Calculated properties

inward diffusion of F at the Sc-terminated ScSi(010) surface, axes c < a < b, 1.7 F atoms/nm², from its most stable site up to 2.15 Å deep to that 2.15 to 4.3 Å deep; RPBE on rescaled rev-vdW-DF2 geometries (remark: not checked against measurements; run without spin, though it may be magnetic; metastable, as a structure with a displaced host atom lies lower; not the effective barrier, as the route passes a lower minimum that would trap the atom); transition-state energy relative to the initial state, excluding zero-point energy -0.01 eV
F in-diffusion at γ-TiAl(110) with Al termination, indices of the four-atom cell, the most weakly bound atom of an adsorbed layer of 10.2 F atoms/nm² (7 per cell), with the others left on the surface, from its most stable site up to 2.15 Å deep to that 2.15 to 5 Å deep; BEEF-vdW on rescaled rev-vdW-DF2 geometries (remark: not checked against measurements; metastable, as a structure with another adatom moved lies lower; a whole plane shifted sideways, so it may depend on the slab's size; not the effective barrier, as the route passes a lower minimum that would trap the atom); transition-state energy relative to the initial state, excluding zero-point energy 0.41 eV